Computed values

At the r²SCAN+rVV10 level, Pbcn BiVO₄(001) with a Fm3̄m Au(111) overlayer shows a minimum interfacial distance of 2.35 angstrom and an interface dipole barrier of -0.249 eV. According to r²SCAN+rVV10, I4̄ ZnGa₂Se₄(100) with an I4/mmm TiAl₃(001) overlayer has a minimum interfacial distance of 2.56 angstrom and an interface dipole barrier of -1.22 eV. At the r²SCAN+rVV10 level, Fm-3m Pt(100) on I-42m Cu2CdSnS4(001) shows a minimum interfacial distance of 2.28 angstrom and an interface dipole barrier of 0.837 eV. At the r²SCAN+rVV10 level, P6̄2m CaAgAs(0001) with a C2/m CoGe(110) overlayer shows a minimum interfacial distance of 2.32 angstrom and an interface dipole barrier of 2.19 eV.